First-principles data

| formula | case | method | remark | quadrupole coupling C_Q of ¹¹⁵In [MHz] | field-gradient asymmetry η |
|---|---|---|---|---|---|
| amorphous InGaZnO4 (cooled at 3 K/ps) | In atom (bonded to 6 O; to 5 O without the defect; 3.59 Å from the defect) at interstitial H (charge -1; as a hydroxyl; nearest metals Ga at 2.4 Å, Zn at 2.5 Å, Ga at 2.5 Å, Zn at 2.7 Å and Zn at 2.8 Å) | DFT (r2SCAN) | such values missed their lab check, which had only other elements; a learned potential made the glass; it may ionize in a larger cell; metals trap two of the electrons, and in HSE06 such forms are almost never as stable as charge +1; includes a lasting rearrangement of the glass | -353 | 0.56 |